r2SCAN meta-GGA gives monoclinic Mg2Cu2HfSiO8 (space group C2/m, No. 12) (remark: doubtful: the cell and its end members may not have kept one structure) a ΔE_mix vs. Imma MgCuHfO4 and Imma MgCuSiO4 of 39.36 meV per atom.